Calculated properties

Crystal; Symmetry; Case; Functional; Remark; Result
HoSeH; #187; -; BEEF-vdW; not the ground state; ΔE_f -1.19 eV atom⁻¹
Al₄Ir₃Pt; #229; -; PBEsol; -; ΔE_f -0.89 eV atom⁻¹
MnCo4Ni; P2/m; -; PBEsol; -; ΔE_f 0.05 eV atom⁻¹
C₂₂H₁₄N₂; #14; at p = 1 GPa; TASK; -; electron effective mass 1.57 m_e
Ni₄CoPt; #47; -; LDA; -; "average DOS within approximately ±0.2 eV of the Fermi level 1.304 states/eV per atom; degree of spin polarisation around E_F -65.84 %; max. atomic spin moment m_s 1.766 μB"
FeTi2Ga2; P4/mbm; -1.5% biaxial strain in the (001) plane; PBEsol; -; "average DOS within approximately ±0.2 eV of the Fermi level 0.606 states/eV per atom; degree of spin polarisation around E_F -1.33 %; max. atomic spin moment m_s 1.509 μB; mean in-plane stress σ_∥ (positive = tensile) -3.873 GPa"
Hg₂Zn₂SSe₂Te; #38; -; B1WC; doubtful: the run may have ended in a false, metastable or unconverged electronic or spin state; median optical transition energy 3.878 eV
Bi₄SSeTe₄; #8; -; r2SCAN+rVV10; -; calculated direct band gap 0.916 eV
Ni₄Au₃Si; #123; at p = 9 GPa; optB88-vdW; -; calculated energy gap 0.00 eV
GaIn₅Cu₂P₄S₄; #121; -; r2SCAN-L; doubtful: it includes the strain energy of another functional's geometry; ΔE_f -0.48 eV atom⁻¹
MnCo₂Fe₉; #123; -; LDA; doubtful: it includes the strain energy of another functional's geometry; ΔE_f 0.17 eV atom⁻¹
AuCu4Ni2; P-1; -; PBEsol; -; average volume per atom 11.9 Å3/atom